Calculated properties

## free pair of neutral osmium and iridium atoms, lowest electronic state found, spin-unrestricted
scalar-relativistic LDA results
remark: unlike r2SCAN's
excess of α over β electrons at an interatomic distance of 1.2 Å: 1
excess of α over β electrons at an interatomic distance of 1.8 Å: 1